Simulation summary

- silicon nitride (Si₃N₄) in P6₃/m, No. 176, β-Si₃N₄ type, (0001) biaxial tension with equal in-plane strains, zero stress along the plane normal: HSE06 on r²SCAN geometries (remark: not checked against measurements) theoretical biaxial strength estimated at the peak-stress strain from r2SCAN 46.6 GPa
- HfO2 in P21/c, baddeleyite structure, axes a < b < c, β = 100°, in biaxial tension in (010), equal strains in the plane, free along its normal: DFT-r2SCAN (remark: not checked against measurements; in r2SCAN an instability sets in before the peak) theoretical biaxial strength at the first true-stress peak 15.0 GPa, biaxial ε_eng at σ_peak 6 %, ideal strength normalized by the biaxial modulus 0.056
- CoSi2 in Fm-3m, fluorite-type structure, in biaxial tension in (110), equal strains in the plane, free along its normal: DFT-r2SCAN (remark: not checked against measurements; in r2SCAN an instability sets in before the peak) theoretical biaxial strength at the first true-stress peak 22.9 GPa, biaxial ε_eng at σ_peak 13.8 %, ideal strength normalized by the biaxial modulus 0.068
- SiC in P63mc, 4H polytype, in biaxial tension in (0001), equal strains in the plane, free along its normal: DFT-r2SCAN (remark: not checked against measurements) theoretical biaxial strength at the first true-stress peak 48.7 GPa, biaxial ε_eng at σ_peak 20 %, ideal strength normalized by the biaxial modulus 0.078
- tantalum nitride (TaN) in P6̄m2, No. 187, structure type WC, equal biaxial tensile strain parallel to (0001), stress-free along the normal: DFT-PBEsol (remark: not checked against measurements; in r2SCAN an instability sets in before the peak) theoretical biaxial strength at the first true-stress peak 68.5 GPa, biaxial ε_eng at σ_peak 20 %
- ruthenium aluminide (RuAl) in Pm3̄m, No. 221, (100) equi-biaxial tensile straining with free Poisson relaxation perpendicular to the plane: DFT-r2SCAN (remark: not checked against measurements; run without spin, though a magnetic state lies lower at the highest stress; in r2SCAN an instability sets in before the peak) theoretical biaxial strength at the first true-stress peak 33.4 GPa, biaxial ε_eng at σ_peak 16 %, ideal strength normalized by the biaxial modulus 0.094
- lithium niobate (LiNbO₃) in R3c, No. 161, structure type LiNbO₃, equal biaxial tensile strain parallel to (101̄0), stress-free along the normal: HSE06 on r²SCAN geometries (remark: not checked against measurements) theoretical biaxial strength estimated at the peak-stress strain from r2SCAN 9.16 GPa
- titanium disilicide (TiSi₂) in Fddd, No. 70, C54 structure, axes b < a < c, in biaxial tension in (010), equal strains in the plane, free along its normal: DFT-r2SCAN (remark: not checked against measurements; in r2SCAN an instability sets in before the peak) theoretical biaxial strength at the first true-stress peak 20.6 GPa, biaxial ε_eng at σ_peak 14 %, ideal strength normalized by the biaxial modulus 0.053